DFT results

Compound	Symmetry	Case	Theory	Theoretical direct band gap [eV]	E(ε) − E(0) [meV atom⁻¹]	Uniaxial stress (tension positive) [GPa]
Cu2AlBSe4	I-4	+3% uniaxial strain along [001]	HSE06	2.592	3.743	2.132